{"compound": "Nb6MoSn", "space_group": "Pm-3", "system": "point defect Pb_Sn, 1 in every 4 substituted", "method": "DFT-PBEsol", "DOS within ~0.4 eV of EF [states/eV per atom]": 0.739}
{"compound": "Sc2FeCo3", "space_group": "R-3m", "system": "point defect Hf_Sc, 1 in every 8 substituted", "method": "DFT (r2SCAN)", "DOS within ~0.4 eV of EF [states/eV per atom]": 0.695, "spin polarisation near the Fermi level [%]": -38.81, "net spin magnetic moment per cell [μ_B]": 19.83, "largest local spin magnetic moment μ_spin [μ_B]": 2.587}
{"compound": "Y8GaSb3Te4", "space_group": "R-3m", "method": "vdW-DF3-opt2", "DOS within ~0.4 eV of EF [states/eV per atom]": 0.323}
{"compound": "Ta2PdS6", "space_group": "C2/m", "system": "vanadium substituting for tantalum, 16.7% V doping", "method": "vdW-DF3-opt1", "DOS within ~0.4 eV of EF [states/eV per atom]": 0.178}